Computed values

## Sc4Ir7Ge6 (Im-3m), after r2SCAN structural relaxation
LAK + Boltzmann transport with a constant mean free path results
remark: not checked against measurements
transverse orbital magnetoresistance Δρ/ρ (averaged over three axes, with field times mean free path at 100 T nm): 0.48 %
transverse orbital magnetoresistance Δρ/ρ (averaged over three axes, with field times mean free path at 1000 T nm): 20 %
longitudinal orbital magnetoresistance Δρ/ρ (averaged over three axes, with field times mean free path at 100 T nm): 0.33 %
longitudinal orbital magnetoresistance Δρ/ρ (averaged over three axes, with field times mean free path at 1000 T nm): 10 %

## O on N's site beside a vacancy of N in free-standing monolayer h-BN
rev-vdW-DF2 results
remark: the conduction band edge is a weakly bound state; such values missed their lab check
transition level below conduction band (+2/+1): 5.01 eV
transition level below conduction band (+1/0): 3.94 eV
transition level below conduction band (0/-1): 0.79 eV

## IrAl (Pm-3m), freestanding (110) thin film (t = 1.48 nm), thickness 7 ML, temperature 300 K, current direction [001]
RPBE on rescaled r2SCAN geometries results
remark: not checked against measurements
ballistic conductance per width (Fermi level shifted by -0.2 eV): 12.4 G₀/nm
ballistic conductance per width (Fermi level shifted by -0.1 eV): 11.8 G₀/nm
ballistic conductance per width (Fermi level shifted by +0.1 eV): 10.3 G₀/nm
ballistic conductance per width (Fermi level shifted by +0.2 eV): 9.22 G₀/nm

## reaction ZrClI⁺(g) → ZrCl⁺(g) + I(g)
ωB97M-V//ωB97X-D3(BJ) results
remark: not checked against measurements
dissociation energy at 0 K: 3.21 eV

## titanium mononitride (Fm-3m), constant hydrostatic P = 8 GPa, tension ∥ [111], other σij relaxed, σ and ε referenced to the state under P alone
r²SCAN results
transverse strain (along [1-10], at 1% tensile strain): -0.3 %
transverse strain (along [1-10], at 2.5% tensile strain): -0.6 %
transverse strain (along [1-10], at 5% tensile strain): -1.2 %
transverse strain (along [1-10], at 7.5% tensile strain): -1.7 %
transverse strain (along [1-10], at 10% tensile strain): -2.2 %
transverse strain (along [1-10], at 12.5% tensile strain): -2.6 %

## polar orthorhombic (Pca21) Hf0.5Zr0.5O2 with Gd on 6.25% of the cation sites and compensating vacancies on 1.56% of the O sites, stress-free, one quasi-random Hf15Zr15Gd2O63 cell, uniform polarization reversal with oxygen crossing the cation planes, through Pbcm
r2SCAN+rVV10 results
remark: 4f levels left out
volume per cation site (at the transition state): 33.22 Å³
computed band gap (at the transition state): 3.86 eV

## a shorted capacitor of polar (Pca21) Hf0.5Zr0.5O2 (001) between Mo(110) electrodes, 8 cation planes thick, ordered alloy, bcc Mo strained to fit the film, abrupt single-domain model, polarization counted from cubic fluorite, with Ti in place of all the outermost cations at its top interface, polarized toward the top interface, at the interface that the polarization points toward
r2SCAN+rVV10 results
remark: not checked against measurements; the film reconstructed here
areal density of contacts from the film's O to the electrode's Mo: 12.6 per nm²
shortest length of contacts from the film's O to the electrode's Mo: 2.08 Å
mean length of contacts from the film's O to the electrode's Mo: 2.15 Å
areal density of contacts from the film's Ti to the electrode's Mo: 27.8 per nm²
shortest length of contacts from the film's Ti to the electrode's Mo: 2.63 Å
mean length of contacts from the film's Ti to the electrode's Mo: 3.12 Å

## LuAl (Pbcm), c < a < b setting
r²SCAN results
lattice constant a: 5.713 Å
lattice constant b: 11.123 Å
lattice constant c: 5.483 Å

## dissociation of Ru(CO)2* into Ru(CO)* and CO* on the Ru(0001) surface precovered with CO at 7.9 nm⁻², supercell area of 1.02 nm²
optB88-vdW//rev-vdW-DF2 results
remark: this method puts whole depositions too far uphill; an adsorbed state may be short-lived
reaction energy (each species adsorbed separately): 0.34 eV

## elementary step CH2CCH* → CHCCH* + H* on the N-terminated (10-11) surface of ε-phase TaN
harmonic transition-state theory on r2SCAN+rVV10//rev-vdW-DF2 results
remark: the same calculation in rev-vdW-DF2 missed its lab check on barriers
log10 of the forward rate constant in s⁻¹ (200 °C): -3.9
log10 of the forward rate constant in s⁻¹ (300 °C): -0.8
log10 of the forward rate constant in s⁻¹ (400 °C): 1.4
log10 of the backward rate constant in s⁻¹ (300 °C, per site at unit coverages): 1.4

## m-Hf0.5Zr0.5O2 (-111) slab in vacuum (P21/c, 3 cation layers), interleaved Hf and Zr atomic planes, adsorbate-free
one-shot HSE06 on r2SCAN+rVV10 orbitals and geometries results
remark: not checked against measurements
surface energy (mean of both faces): 1.09 J/m2
energy relative to the bulk monoclinic (P21/c) phase: 496.8 meV per cation

## gas-phase dissociative ionization e⁻ + GaCl2(NEt2) → GaCl2 + NEt2⁺ (rearranged) + 2 e⁻
B2GP-PLYP-D3(BJ)//ωB97X-D3(BJ) results
remark: not checked against measurements
thermochemical threshold energy at 0 K: 8.31 eV

## the gas-phase reaction Ru(Me-amd)2(CO)2 + NH3 → Ru(NH2)(Me-amd)(CO)2 + HMe-amd, Me-amd: N,N'-dimethylacetamidinato
CCSD(T)//PBE0-D3(BJ) results
remark: not checked against measurements
reaction enthalpy at 298 K: 128.5 kJ/mol

## wurtzite-type Zn0.67Mg0.33O containing Ga at 12.5% of cation sites and charge-balancing cation vacancies at 6.25% of cation sites, fully relaxed, single Zn23Mg16Ga6O48 SQS
r2SCAN+rVV10 results
remark: not checked against measurements
electromechanical coupling kt²: 21.7 %

## Al self-diffusion along the Σ11 (332)[1-10] symmetric tilt grain boundary in fcc Al
r²SCAN results
remark: this method missed its lab check
activation energy including any defect formation (along [1-10]): 0.93 eV
activation energy including any defect formation (along [11-3]): 1.24 eV

## isolated Al atom on free-standing monolayer 1H-MoS2 containing a tilt grain boundary of misorientation angle 21.8° made of 5- and 7-membered rings with Mo-Mo homoelemental bonds
HSE06+rVV10 on r2SCAN+rVV10 geometries results
remark: the same calculation in r2SCAN+rVV10 missed its lab check; the top is a crossing of two electronic states
energy relative to the free atom (at the transition state for passing through): -3.82 eV
energy relative to an adatom on the pristine sheet (at the transition state for passing through): -2.14 eV

## N2 on O-precovered Mo(110) (10.7 O/nm²), supercell area of 1.12 nm²
r2SCAN+rVV10//rev-vdW-DF2 results
remark: the same calculation in rev-vdW-DF2 missed its lab check on clean surfaces; the layer has a lower arrangement that the search missed
adsorption energy (negative if bound): -0.72 eV
change in adsorption energy from the clean surface (positive if weaker): 1.08 eV

## clean NiSi(010) surface (indexed in Pnma with b as the shortest axis), intact adsorbed NH2, adsorbate coverage of 0.89 per nm²
r2SCAN on r2SCAN+rVV10 geometries results
remark: the thin slab distorts; the surface is metastable, as it has a lower form
work function with the adsorbate: 4.43 eV

## gas-phase dissociation SiMe3(NEtMe) → SiMe3 + NEtMe
PBE0-D3(BJ)//ωB97X-D3(BJ) results
remark: not checked against measurements
bond dissociation energy at 0 K: 3.80 eV

## Nb_Mo defect in freestanding single-layer 2H-MoS2 at +2% biaxial strain
HSE results
remark: not checked against measurements
formation energy when neutral (from bcc Nb and bcc Mo): -0.64 eV

## amorphous In-Ga-Zn oxide (In:Ga:Zn = 1:1:4), O atom (bonded to 1 In and 3 Zn; 2.84 Å from the defect) at an O vacancy (charge +2; the missing O was bonded to 2 In and 2 Zn; nearest metals Zn at 2.4 Å, In at 2.4 Å, In at 2.4 Å, Zn at 2.9 Å and Zn at 3.4 Å)
HSE06 on r2SCAN geometries results
remark: such values missed their lab check; a learned potential made the glass; the sign means little, as η is near 1
quadrupole coupling C_Q of ¹⁷O: 3.38 MHz

## silyl-transfer reaction BCl3 + Si2H6 → BCl2SiH3 + SiH3Cl in the gas phase
ωB97M-V//ωB97X-D3(BJ) results
remark: not checked against measurements
activation enthalpy at 298 K (from separated reactants, singlet path): 149.0 kJ/mol

## substitutional Cu on the Al site at the Σ3 (111)[1-10] symmetric tilt grain boundary of CsCl-type NiAl, area per solute atom of 0.57 nm²
r²SCAN results
remark: not checked against measurements
Rice-Wang change in the work of separation per solute atom (negative if embrittling) (solute at its most stable site on either fracture surface): -0.07 eV
change in the work of separation per area (solute at its most stable site on either fracture surface): -0.02 J/m²
free-surface segregation energy from a substitutional site in bulk NiAl (negative if bound) (solute at its most stable site on either fracture surface): -0.08 eV

## polar orthorhombic (Pca21) HfO2 with Gd on 3.12% of the cation sites and F on 1.56% of the anion sites, stress-free, one Hf31GdO63F SQS, monodomain, 1 = long axis, 3 = polarization direction with fluorite as the nonpolar reference
r2SCAN+rVV10 results
remark: not checked against measurements
piezoelectric constant e33: -1.41 C/m²
piezoelectric constant e31: -1.55 C/m²
piezoelectric constant e32: -1.44 C/m²
piezoelectric constant e15: -0.23 C/m²
piezoelectric constant e24: 0.63 C/m²

## pair of neutral B and Cs atoms in vacuum, energy: CM frame, scattering: classical, potential: repulsive part, state: lowest found
scalar-relativistic LDA results
remark: not checked against measurements
momentum-transfer cross section (at 100 eV): 3.05 Å²
momentum-transfer cross section (at 300 eV): 1.63 Å²

## clean GaN(0001)-2×2 with Ga adatoms, reaction C3H8(g) → CH(CH3)2* + H* (dissociative adsorption; CH(CH3)2 goes to the Ga rest atom and H to the Ga adatom) at an adatom and the nearest rest atom (bare Ga and bare Ga), 1.05 nm² cell
r2SCAN+rVV10 results
zero-point correction to the activation barrier (from the adsorbed state): -0.19 eV
zero-point correction to the transition-state energy (relative to the separated reactants): -0.19 eV
zero-point correction to the adsorption energy before reaction: 0.01 eV
zero-point correction to the reaction energy (from the separated reactants to the product): -0.09 eV

## wurtzite ZnO co-doped with Li (16.7% of cation sites) and B (16.7% of cation sites), fully relaxed, single Zn32Li8B8O48 SQS
LDA results
remark: not checked against measurements
lattice constant a: 3.093 Å
lattice constant c: 4.942 Å

## a regular O atom near the interface of amorphous HfO2 on amorphous InGaZnO4, 2.0 Å into the amorphous InGaZnO4 from interface 2, total charge +1, reaction: O-H → H on another O, sought towards the channel's middle
r²SCAN results
remark: one path at one site in one model; may include a change elsewhere in the stack; not checked against measurements
reaction energy (final less initial state): -0.44 eV

## threefold-coordinated Si with back bonds to one Ge, one O and one Si near the interface of HfO2/SiO2 on Si-strained Si0.75Ge0.25(001), 0.6 Å into the Si0.75Ge0.25 from interface 1, the upper (001) face of Si0.75Ge0.25 against SiO2, total charge -1, reaction: Si-H + H in a bond of the channel → bare Si + H2
r2SCAN + harmonic transition-state theory results
remark: one path at one site in one model; the bonds that change differ from those named; an end point may not be fully relaxed; more than one step, with one saddle converged; the path dips below its end; only H's modes are counted, with one too many at the saddle; no tunnelling; the same calculation in HSE06 missed its lab check
kinetic isotope effect on the reverse rate, hydrogen over deuterium (at 125 °C): 1.4
kinetic isotope effect on the reverse rate, hydrogen over deuterium (at 400 °C): 1.4

## aqueous conversion of [Hf(C6H5O7)(OH)2(H2O)2]⁻ (capped octahedral, singlet, ligand bound by 1 alcohol O and 2 carboxyl O, protonated at carboxyl O) to [Hf(C6H5O7)(OH)2(H2O)]⁻ (octahedral, singlet, ligand bound by 1 alcohol OH and 2 carboxyl O, protonated at coordinated alcohol O), balanced by liquid water; ligand, in any protonation state: citrate
ωB97M-V/SMD//B3LYP-D4 with no outer waters results
remark: not checked against measurements
standard Gibbs energy change at 25 °C: -1.8 kJ/mol

## glassy La2O3, reaction La-O + HF → La-F + H-O of one molecule with one La-O bond, one 2.39 Å bond screened for low saddle-point and product energies, nearest neighbours 6 O for the attacked La and 3 La for the leaving O, whose remaining bonds lie 105° and 106° from this one
rev-vdW-DF2 on r2SCAN+rVV10 geometries results
remark: the same calculation in r2SCAN+rVV10 missed its lab check on reaction energies; a learned potential made the glass; other bonds change too; the search is unsure in glasses with a metal; the molecule falls apart with no barrier; the attacked bond doesn't fully break
reaction energy (from the free gas and the empty glass, negative if favourable): -2.91 eV

## carbon at the coincidence-lattice interface of iridium (111) with the tantalum-terminated (0001) face of WC-type TaN, 1 solute per 1.02 nm², 16:13 surface unit cell match, twist angle 13.9°, TaN strain 2.7% and 2.7%
r²SCAN results
remark: not checked against measurements; an idealized interface, with no sites tried inside the TaN; the host has moments that may be an artifact; the conductor would break within itself first
free-surface segregation energy from an interstitial site in bulk Ir (negative if bound) (solute on the TaN fracture surface): -3.55 eV